DFT-LDA run on rhombohedral Sb2Te3 (antimony(III) telluride) (space group R-3m), freestanding sheet, 3-layer slab finished: E_vac − E_VBM = 4.87 eV
GGA-PBE run on trigonal Ga2AlP3(11-20) surface (space group P3m1), d_slab = 3.9 Å finished: E_vac − E_VBM = 5.74 eV